DFT results

HSE06 predicts that O on As's site next to S on As's site in zinc-blende GaAs (F-43m) (charge +1, spin 1/2, about Cs symmetry, nucleus: As with 4 Ga at 2.43 to 2.46 Å, 6.19 Å from the atom with the most spin) (remark: this charge is never the stable one; the isotropic part lacks core polarization; in a test radical the isotropic part was over 25% off the all-electron value) has a principal ⁷⁵As hyperfine value (smallest in size) of 11.7 MHz, a principal ⁷⁵As hyperfine value (middle in size) of 12.2 MHz and a principal ⁷⁵As hyperfine value (largest in size) of 25.2 MHz.